Simulation summary

| Formula | Space group | System | Method | Remark | Result |
|---|---|---|---|---|---|
| amorphous In-Ga-Zn oxide (In:Ga:Zn = 5:1:3) | - | O atom (bonded to 1 In and 2 Ga; 3.90 Å from the defect) at interstitial H (charge +1; as a hydroxyl; nearest metals Zn at 2.4 Å, In at 2.7 Å, Ga at 2.8 Å, In at 2.8 Å and Zn at 3.0 Å) | r2SCAN meta-GGA | not checked against measurements; a learned potential made the glass; without the cell's charged background, about 0.2 eV higher per unit of positive charge; with the core hole its sign may differ | O 1s binding energy shift in the initial-state approximation, relative to the O mean in the pristine film 0.47 eV; initial-state O 1s core-level binding energy shift relative to the same atom in the defect-free structure -0.06 eV |
| gas-phase dissociative ionization e⁻ + Hf(NMe2)3(OH) → Hf(NMe2)3⁺ + OH + 2 e⁻ | - | - | r2SCAN-D4//ωB97X-D3(BJ) | not checked against measurements | thermodynamic threshold energy at 0 K 10.88 eV |
| the gas-phase ion-pair formation e⁻ + SiH3(SiMe3) → SiH3⁻ + SiMe3⁺ + e⁻ | - | - | PBE0-D3(BJ)//ωB97X-D3(BJ) | not checked against measurements | thermodynamic threshold energy at 0 K 8.17 eV |
| non-crystalline In-Ga oxide of metal composition In:Ga = 1:2 | - | O vacancy holding one H (charge 0; as H on metal; the missing O was bonded to 1 In and 2 Ga; nearest metals Ga at 1.6 Å, Ga at 1.7 Å, In at 2.9 Å, Ga at 3.1 Å and Ga at 3.2 Å) | r2SCAN meta-GGA | not checked against measurements; a learned potential made the glass; this form is never the stable one in HSE06 | overall ESR hyperfine broadening from In, Ga and H nuclei (standard deviation σ) 145.1 mT; RMS field spread σ_B of the whole In, Ga and H EPR hyperfine pattern about its center of gravity (largest single-nucleus contribution excluded) 64.0 mT; spin delocalization (participation ratio, fraction of the ~180-atom cell) 0.042 |
| gas-phase reaction AlH2Cp → AlH + CpH | - | - | r2SCAN+rVV10//PBE0-D3(BJ) | the same calculation in ωB97M-V missed its lab check | Δ_rH(298 K) 231.2 kJ mol⁻¹ |
| elemental silicon (Si) | - | W_i, net spin 1 μB at charge +1 and 0 μB at charge 0 | r2SCAN meta-GGA | such values missed their lab check | lattice relaxation energy in charge state +1, starting from the relaxed structure of charge state 0 0.07 eV; S (q = +1, from the q = 0 geometry) 2.8; effective harmonic phonon energy of the q = +1 potential energy curve in the +1/0 configuration coordinate diagram 24 meV; lattice relaxation energy in charge state 0, starting from the relaxed structure of charge state +1 0.07 eV; S (q = 0, from the q = +1 geometry) 2.8; effective harmonic phonon energy of the q = 0 potential energy curve in the +1/0 configuration coordinate diagram 26 meV |
| wurtzite Al0.67Sc0.33N with B on 4.17% of the cation sites | - | stress-free, one quasi-random Al30Sc16B2N48 cell, uniform polarization reversal through the layered hexagonal structure | DFT-LDA | not checked against measurements | polarization switching barrier 75.0 meV per formula unit; energy difference between the reversed and initial states at fixed dopant positions 2.7 meV per formula unit |
| H:Si0.5Ge0.5(100)-(2×1) with both atoms of every dimer singly H-terminated | - | surface Ge atom (bonded to H and 2 Ge, and to Si of the adsorbate; 0.1 Å above the adsorbate-free surface's top heavy atom) beside reacted SiF2 (inserted into a surface Ge-Si bond), coverage 0.82 per nm² | r2SCAN on r2SCAN+rVV10 geometries | one random arrangement of the alloy; other products may be lower | atoms-in-molecules (AIM) charge on Ge in the ground state 0.16 e; Bader charge on Ge in the core-hole state, including the charge of the hole -0.27 e |
| amorphous In-Zn oxide (In:Zn = 5:1) | - | O atom (neighbours Zn at 1.98 Å (which has 4 O), In at 2.08 Å (5 O), In at 2.16 Å (5 O), In at 2.31 Å (6 O); 2.43 Å from the defect) at interstitial H (charge 0; as H on metal; nearest metals Zn at 1.7 Å, In at 2.1 Å, In at 3.0 Å, In at 3.1 Å and In at 3.2 Å) | HSE06 on r2SCAN geometries | a learned potential made the glass; the structure isn't a minimum in HSE06; this form is never the stable one in HSE06 | atomic s spin population ρ_s in the PAW sphere 0.004 electrons; l = 1 projected spin population in the atom's PAW augmentation sphere 0.072 electrons |
| Pca2_1 HfO2 (001) slab in vacuum (3 cation layers) | - | polar axis c, with 2 H2O taken up on each face and 1 × (H⁺ taken off on the positive face and H⁺ added on the negative face) per 26 Å² cell | r2SCAN+rVV10 | not checked against measurements | layer-averaged cation Bader charge (cation layer 1, numbered from the positive face of the polarisation) 2.66 e; layer-averaged cation Bader charge (cation layer 2, numbered from the positive face of the polarisation) 2.66 e; layer-averaged cation Bader charge (cation layer 3, numbered from the positive face of the polarisation) 2.67 e |
| the aqueous cleavage of the Si-O bond of Si(OH)3-OZr(OH)3 (a cluster model of a silicate of Zr) by water | - | 3 further explicit waters, in pure water, associative path | PBE0-D3(BJ)/SMD//B3LYP-D4 | this method missed its lab check; the change with temperature is unreliable; the metal has fewer neighbors than in many solids, so may react far more easily than its film; the metal may hold too few waters; forms with a further bridge, which can be much lower, were left out | log10 k (Eyring, per bond, k in s⁻¹, 80 °C, pure water) 0.9; log10 k (Eyring, per bond, k in s⁻¹, 160 °C, pure water) 2.8 |
| Nb | Im-3m | free-standing 0.45 nm diameter [110] nanowire, 4 atoms per repeat | PBEsol + non-self-consistent spin-orbit coupling on rescaled r2SCAN geometries | run without spin, though it may be magnetic | DOS at E_F 1.83 states/(eV atom) |
| Cl-for-O substitution in amorphous In-Ga oxide with 1 In to every 1 Ga | - | mean over sites, Fermi level at the conduction band minimum, against ½Cl2 and ½O2 | DD-PBE0 | a learned potential made the glass; not checked against measurements; some of its traps are shallow in r2SCAN, and may ionise in a larger cell | charged-state formation energy (q = -1) 3.28 eV |
| Al-O scission by HOAc (aqueous, Al2O3 modeled as the cluster Al(OH)2(H2O)-OAl(OH)2(H2O)) | - | 3 further explicit waters, etchant at 1 mol/L, a path on which the metal first binds the new group | r2SCAN-D4/SMD//B3LYP-D4 | this method missed its lab check; the metal has fewer neighbors than in many solids, so may react far more easily than its film; the metal may hold too few waters; ωB97M-V's barriers on metals are below measured ones; forms with a further bridge, which can be much lower, were left out | Gibbs energy of activation at 25 °C taken as the largest increase from the reactants or any preceding minimum 52.2 kJ mol⁻¹; log10 of the reaction rate per bond in 1/s from the Eyring equation at 25 °C with 1 M etchant 3.6 |
| OH-terminated amorphous SiO2 (4.1 OH nm⁻²) | - | C atom (in C6H16HfN2; bonded to 2 H, N and C; one of 2 alike) of the adsorbed product of the step O-H* + O-Hf(NEtMe)3* → (O)2Hf(NEtMe)2* + HNEtMe (earlier: Hf(NEtMe)4 binds at O-H and loses NEtMe as HNEtMe), coverage 0.69 per nm² | HSE06 ΔSCF on r2SCAN+rVV10 geometries | not checked against measurements; one small patch, and a learned potential made the glass; the surface is metastable, as it has a lower form; the product may have lower forms | C 1s BE shift from C with 2 H, N and C as bonded neighbors in TEMAH vapor 0.20 eV |
| NH2O⁻-induced splitting of the Si–N bond of the water-solvated silicon nitride cluster Si(NH2)3-N(SiH3)2 | - | 3 further explicit waters, etchant at 1 mol/L, associative path | PBE0-D3(BJ)/SMD//B3LYP-D4 | this method missed its lab check; the change with temperature is unreliable; ωB97M-V's Si-N barriers are far below those from measured etch rates | log10 of the reaction rate per bond in 1/s from the Eyring equation at 80 °C with 1 M etchant -2.4 |
| dissociative electron ionisation of an isolated Ru(OH)3 molecule into Ru(OH)2⁺, neutral OH and 2 outgoing electrons | - | - | B2GP-PLYP-D3(BJ)//ωB97X-D3(BJ) | not checked against measurements; a ground state's spin is unsure | thermodynamic threshold energy at 0 K 11.67 eV |
| W (110), bare | - | reaction Mo(NtBu)2(NMe2)2 → Mo(NtBu)2(NMe2)* + NMe2* (Mo(NtBu)2(NMe2)2 = bis(tert-butylimido)bis(dimethylamido)molybdenum) at a full inhibitor layer of butylphosphonic acid (bound by BuPO3H2 → PC4H10O3* + ½ H2; 5.4 per nm²), 1.48 nm² cell | r2SCAN+rVV10 | not checked against measurements; a surface atom is drawn up, over an unknown barrier; from a constrained structure, not a true saddle; its electronic state is in doubt | transition-state level, with the zero of energy at the separated reactants 10.87 eV; activation barrier relative to the adsorbed state 11.59 eV; shift of the transition-state energy by the inhibitor, inhibited less uninhibited surface, each at its best site 16.31 eV |
| C2H4 on an unpassivated rutile SnO2(110) surface | - | coverage 0.78 per nm², intact | ωB97M-V//r2SCAN+rVV10 | depends on the slab's thickness | E_slab+ads − E_slab − E_ads,free -1.75 eV |
| sinoite (disilicon dinitride oxide) | - | C_N–C_N center, charge 0, C1 symmetry | PBEsol at r2SCAN's lattice | - | average distance between one of the two defect C atoms and 3 neighboring Si atoms 1.806 Å; ⟨d(C–Si)⟩ over 3 neighbours of the defect's second C atom 1.813 Å |
| c-[CCH2CH2CHCHCHCH2CH]* + O* → c-[CCCH2CH2CHCHCHCH2]* + OH* on Rh(211) | - | - | optB88-vdW//rev-vdW-DF2 | the same calculation in rev-vdW-DF2 missed its lab check | reaction barrier referenced to the separately adsorbed reactants 0.97 eV |
| one Mn atom on a free-standing octahedral (1T) SnS2 monolayer missing one S atom from its upper face | - | - | RPBE on r2SCAN+rVV10 geometries | not checked against measurements; a trap on the path costs more to leave; from below, a trap on the path costs more to leave; assumes that the spin changes freely; this method shows no barrier at that structure | ΔE‡ for downward passage through the sheet, relative to the landing site on the upper face -0.06 eV |
| gaseous Cr(CO)5 | - | name: pentacarbonylchromium | ωB97X-D3(BJ) | - | minimum Cr–C distance between central atom and ligand 1.840 Å; longest Cr–C distance from the central atom to a ligand 1.914 Å; smallest C–Cr–C bond angle 90 °; max. bond angle C-Cr-C 180 ° |
| (Zn, Nb) co-doped layered hexagonal GaN with 33.3% Zn and 16.7% Nb on the cation sites, layers held flat | - | stress-free, one quasi-random Ga24Zn16Nb8N48 cell | r2SCAN+rVV10 | not checked against measurements | relative energy (wurtzite phase = 0) 211.2 meV per formula unit |